Crystal & Space group & Method & Fe local moment (4f moments not included) [Bohr magnetons] \\
\hline
FeO$_6$Sm$_3$ & Cmc2$_1$ & r²SCAN+U & 3.74 \\